First-principles data

With r2SCAN+rVV10, we obtain for monoclinic AlSe2 in C2/m a gap slope with pressure of -21.9 meV/GPa, a theoretical gap slope with log volume of 0.46 eV, a theoretical least direct gap slope with log volume of 0.06 eV and a hydrostatic bulk modulus of 20.9 GPa.

With DFT-r2SCAN, we obtain for hexagonal Ca4Zn3F14 in P-62m a gap slope with pressure of 37.6 meV/GPa, a theoretical gap slope with log volume of -3.64 eV, a theoretical least direct gap slope with log volume of -3.92 eV and a hydrostatic bulk modulus of 96.7 GPa.

With DFT-r2SCAN, we obtain for tetragonal NaS2 in I-42d a gap slope with pressure of -26.6 meV/GPa, a theoretical gap slope with log volume of 0.60 eV, a theoretical least direct gap slope with log volume of 0.23 eV and a hydrostatic bulk modulus of 22.7 GPa.

Calculations on Zn2SiSe4 in I-42m with DFT-r2SCAN yield a gap slope with pressure of 127 meV/GPa, a theoretical gap slope with log volume of -5.41 eV and a hydrostatic bulk modulus of 42.7 GPa.

With r2SCAN+rVV10, we obtain for rhombohedral RbPaCl6 in R-3m a gap slope with pressure of -51.5 meV/GPa, a theoretical gap slope with log volume of 0.80 eV, a theoretical least direct gap slope with log volume of 0.70 eV and a hydrostatic bulk modulus of 15.6 GPa.

With r2SCAN+rVV10, we obtain for tetragonal Rb2NbBr2Cl4 in I4/mmm a gap slope with pressure of -95.4 meV/GPa, a theoretical gap slope with log volume of 1.69 eV, a theoretical least direct gap slope with log volume of 1.58 eV, a log moment slope with log volume of 0.03 and a hydrostatic bulk modulus of 17.7 GPa.

With DFT-r2SCAN, we obtain for SrCaGe in Pnma a gap slope with pressure of -22.8 meV/GPa, a theoretical gap slope with log volume of 0.82 eV, a theoretical least direct gap slope with log volume of 0.82 eV and a hydrostatic bulk modulus of 36.0 GPa.

With r2SCAN+U, we obtain for Ba2Ni(BO3)2 in C2/m a gap slope with pressure of 40.1 meV/GPa, a theoretical gap slope with log volume of -3.41 eV, a log moment slope with log volume of -0.02 and a hydrostatic bulk modulus of 84.8 GPa.

With DFT-r2SCAN, we obtain for orthorhombic La2SnO5 in Pbam a gap slope with pressure of 20.5 meV/GPa, a theoretical gap slope with log volume of -3.21 eV, a theoretical least direct gap slope with log volume of -3.35 eV and a hydrostatic bulk modulus of 156 GPa.

Calculations on rhombohedral CsSn2(AsO4)3 in R-3c with DFT-r2SCAN yield a gap slope with pressure of 118 meV/GPa, a theoretical gap slope with log volume of -11.4 eV, a theoretical least direct gap slope with log volume of -11.4 eV and a hydrostatic bulk modulus of 96.5 GPa.

Calculations on CaFe2O4-type SrY2O4 with DFT-r2SCAN yield a gap slope with pressure of -4.4 meV/GPa, a theoretical gap slope with log volume of 0.52 eV, a theoretical least direct gap slope with log volume of 0.52 eV and a hydrostatic bulk modulus of 118 GPa.

With DFT-r2SCAN, we obtain for tetragonal MgIrNbO6 in P4_2nm a gap slope with pressure of 4.6 meV/GPa, a theoretical gap slope with log volume of -0.89 eV, a theoretical least direct gap slope with log volume of -0.93 eV, a log moment slope with log volume of 0.13 and a hydrostatic bulk modulus of 193 GPa.

Calculations on cubic Cs2PtH6 in Fm-3m with DFT-r2SCAN yield a gap slope with pressure of -65.1 meV/GPa, a theoretical gap slope with log volume of 0.91 eV, a theoretical least direct gap slope with log volume of 0.91 eV and a hydrostatic bulk modulus of 14.0 GPa.

With DFT-r2SCAN, we obtain for cubic ZnV4S8 in F-43m a gap slope with pressure of -32.2 meV/GPa, a theoretical gap slope with log volume of 2.47 eV, a theoretical least direct gap slope with log volume of 2.98 eV, a log moment slope with log volume of 0.37 and a hydrostatic bulk modulus of 76.8 GPa.

Calculations on monoclinic Na3WN3 in Cc with DFT-r2SCAN yield a gap slope with pressure of 39.1 meV/GPa, a theoretical gap slope with log volume of -2.25 eV, a theoretical least direct gap slope with log volume of -2.25 eV and a hydrostatic bulk modulus of 57.7 GPa.

With DFT-r2SCAN, we obtain for triclinic BaAgF6 in P-1 a gap slope with pressure of -10.3 meV/GPa, a theoretical gap slope with log volume of 0.42 eV, a theoretical least direct gap slope with log volume of 0.42 eV, a log moment slope with log volume of -0.08 and a hydrostatic bulk modulus of 41.0 GPa.

With r2SCAN+rVV10, we obtain for monoclinic C23H28N2O5 in C2 a gap slope with pressure of -82.2 meV/GPa, a theoretical gap slope with log volume of 0.81 eV, a theoretical least direct gap slope with log volume of -0.21 eV and a hydrostatic bulk modulus of 9.9 GPa.

Calculations on C14H12O4 in P-1 with r2SCAN+rVV10 yield a gap slope with pressure of -40.8 meV/GPa, a theoretical gap slope with log volume of 0.62 eV and a hydrostatic bulk modulus of 15.1 GPa.

Calculations on orthorhombic TlSnPS4 in Pna2_1 with r2SCAN+rVV10 yield a gap slope with pressure of -184 meV/GPa, a theoretical gap slope with log volume of 4.40 eV, a theoretical least direct gap slope with log volume of 4.40 eV and a hydrostatic bulk modulus of 23.9 GPa.

With DFT-r2SCAN, we obtain for monoclinic Tb2Cu(SO4)2(OH)4 in P2_1/c (remark: 4f levels left out; 4f moments left out) a gap slope with pressure of 0.9 meV/GPa, a theoretical gap slope with log volume of -0.07 eV, a theoretical least direct gap slope with log volume of -0.01 eV, a log moment slope with log volume of 0.03 and a hydrostatic bulk modulus of 78.9 GPa.

With r2SCAN+U, we obtain for rhombohedral Ni7(TeO3)6Cl2 in R-3 a gap slope with pressure of -10.7 meV/GPa, a theoretical gap slope with log volume of 0.57 eV, a theoretical least direct gap slope with log volume of 0.25 eV, a log moment slope with log volume of 0.03 and a hydrostatic bulk modulus of 53.1 GPa.

With r2SCAN+rVV10, we obtain for monoclinic C12H8CoN4O2 in P2_1/c a gap slope with pressure of -41.0 meV/GPa, a theoretical gap slope with log volume of 0.57 eV, a theoretical least direct gap slope with log volume of 0.57 eV, a log moment slope with log volume of 0.09 and a hydrostatic bulk modulus of 14.0 GPa.

Calculations on Tm6ReO12 in R-3 with DFT-r2SCAN (remark: 4f levels left out; 4f moments left out) yield a gap slope with pressure of 0.1 meV/GPa, a theoretical gap slope with log volume of -0.01 eV, a theoretical least direct gap slope with log volume of -0.01 eV, a log moment slope with log volume of 0.09 and a hydrostatic bulk modulus of 170 GPa.

With r2SCAN+U, we obtain for CuMnGaO4 in P4122 a gap slope with pressure of 8.1 meV/GPa, a theoretical gap slope with log volume of -1.45 eV, a theoretical least direct gap slope with log volume of -1.39 eV, a log moment slope with log volume of 0.91 and a hydrostatic bulk modulus of 178 GPa.

Calculations on C11H13N2O5PZn in P21 with r2SCAN+rVV10 yield a gap slope with pressure of -50.9 meV/GPa, a theoretical gap slope with log volume of 0.93 eV, a theoretical least direct gap slope with log volume of 0.94 eV and a hydrostatic bulk modulus of 18.4 GPa.

Calculations on triclinic V(SO4)F in P-1 with r2SCAN+U yield a gap slope with pressure of 2.0 meV/GPa, a theoretical gap slope with log volume of -0.11 eV, a theoretical least direct gap slope with log volume of -0.01 eV, a log moment slope with log volume of 0.00 and a hydrostatic bulk modulus of 54.8 GPa.

With DFT-r2SCAN, we obtain for rhombohedral Mg9Ge5 in R-3 a gap slope with pressure of 4.3 meV/GPa, a theoretical gap slope with log volume of -0.25 eV, a theoretical least direct gap slope with log volume of -0.62 eV and a hydrostatic bulk modulus of 57.2 GPa.

With DFT-r2SCAN, we obtain for Sc(TeO3)F in Pnna a gap slope with pressure of -87.3 meV/GPa, a theoretical gap slope with log volume of 4.78 eV, a theoretical least direct gap slope with log volume of 3.33 eV and a hydrostatic bulk modulus of 54.8 GPa.

Calculations on orthorhombic C3H9Cl3MnN2O2 in Pca2_1 with r2SCAN+U+rVV10 yield a gap slope with pressure of 23.0 meV/GPa, a theoretical gap slope with log volume of -0.45 eV, a theoretical least direct gap slope with log volume of -0.44 eV, a log moment slope with log volume of 0.01 and a hydrostatic bulk modulus of 19.8 GPa.

Calculations on double perovskite Ba2MnWO6 with r2SCAN+U yield a gap slope with pressure of -53.0 meV/GPa, a theoretical gap slope with log volume of 7.16 eV, a theoretical least direct gap slope with log volume of 7.16 eV, a log moment slope with log volume of 0.10 and a hydrostatic bulk modulus of 135 GPa.

With DFT-r2SCAN, we obtain for monoclinic Sr2Hf3O8 in C2/m a gap slope with pressure of 6.4 meV/GPa, a theoretical gap slope with log volume of -0.74 eV and a hydrostatic bulk modulus of 115 GPa.

With DFT-r2SCAN, we obtain for Ca2ZnHfS5 in Cmc21 a gap slope with pressure of -99.3 meV/GPa, a theoretical gap slope with log volume of 4.28 eV, a theoretical least direct gap slope with log volume of 4.13 eV and a hydrostatic bulk modulus of 43.1 GPa.